{"compound": "bare (0001) β-Si3N4", "system": "N atom (bonded to 2 C and Si, and to Si of the surface; one of 2 alike) of intact adsorbed SiH(NMe2)3, coverage 0.67 per nm²", "method": "r2SCAN ΔSCF on r2SCAN+rVV10 geometries", "remark": "its lab check passed, but had no case like this; the surface is metastable, as it has a lower form; at best metastable, as a reacted form is lower", "E_B(N 1s) (adsorbate-free surface E_vac = 0, calibrated to one experimental line) [eV]": 405.82, "binding energy offset of the nitrogen 1s photoemission peak from the substrate's own peak [eV]": 3.18, "initial-state component of the N 1s binding energy shift with respect to the substrate line [eV]": 3.02, "final-state component of the N 1s CLS (referenced to the substrate line) [eV]": 0.16}